| Crystal | Method | Remark | Fragmentation energy at 0 K [eV] |
|---|---|---|---|
| gas-phase dissociation InH(NMe3)⁻ (in loosely held pieces) → In(NMe3) + H⁻ | ωB97M-V//ωB97X-D3(BJ) | not checked against measurements; the ion is at best metastable; a dipole-bound anion wouldn't show in this basis | 1.78 |
| loss of H2O from gas-phase Pt(CO)2(OH2)⁺ to form Pt(CO)2⁺ | ωB97M-V//ωB97X-D3(BJ) | not checked against measurements; a structure keeps a stray imaginary mode | 1.05 |